First-principles data

AgAuK2S2 (P-6m2); PBEsol (remark: doubtful: the cell is unstable against strain in DFT); B0: 40 GPa
Ba2Ag2ZnO2S2 (I4/mmm); r²SCAN+D3(BJ); heat of formation: -1.65 eV per atom
BaCu2MgP2 (P-3m1); LDA; theoretical bandgap: 0.00 eV
Au2Lu3Pt (P4/mmm); MACE-MPA-0 (machine-learned potential); lowest zone-center optical phonon frequency (negative if imaginary): 43.10 cm⁻¹
CdMgSTe (R3m); N12-SX; theoretical Eg^dir: 1.279 eV
L12 Co3Nb (Pm-3m), uniaxial strain ε = +0.8% along [001]; WC; density of states within about 0.2 eV of the Fermi energy: 0.989 states/eV per atom; ⟨vF⟩: 2.605 10⁵ m/s
PdCuSn4 (P4/mmm); PET-OMAD-S (machine-learned potential); volume: 22.0 A^3/atom
IrCo3 (Pm-3m), on the lattice of IrPd3; r2SCAN (remark: doubtful); density of states within about 0.2 eV of the Fermi energy: 0.856 states/eV per atom
LiLuNiPb (F-43m); PET-OMat-S (machine-learned potential); G_Hill: 48.74 GPa; Young's modulus E in the Hill approximation: 120.9 GPa; single-crystal elastic constant C11: 126.0 GPa; single-crystal elastic constant C12: 53.63 GPa; single-crystal elastic constant C44: 59.50 GPa; νH: 0.241
ordered TiIn0.8Ga0.2 (P4/mmm); WC; density of states within about 0.2 eV of the Fermi energy: 0.853 states/eV per atom
AgAuIn5Pd5 (Cm), +1% biaxial strain parallel to (100); r2SCAN; volume: 20.8 A^3/atom
Lu3N5O2Ta2 (I4/mmm); SCAN; theoretical bandgap: 0.66 eV